ωB97M-V//PBE0-D3(BJ) gives the gas-phase reaction HiPr-amd → CH3CH(CH3)NHC(CH3)NH + CH3CHCH2 (HiPr-amd: N,N'-diisopropylacetamidine) (remark: this method missed its lab check on main-group barriers) an activation enthalpy at 298 K (one step) of 271.7 kJ/mol.
r²SCAN on r²SCAN+rVV10 geometries gives the reaction Si-O + H2 → Si-H + H-O of one molecule with one Si-O bond in methylated silica glass (SiCOH) with equal numbers of methyl groups and Si atoms (simulation cell Si22C22O33H66) (r(Si–O) = 1.63 Å, θ(Si–O–Si) = 135°, one bond selected for low E_product, attacked Si CN = 3 (O) + 1 (C), leaving O CN = 2 (Si)) (remark: not checked against measurements; the glass is a bond-switching model) an energy of the molecule beside the bond before it reacts (relative to the free gas and the empty glass) of 0.34 eV.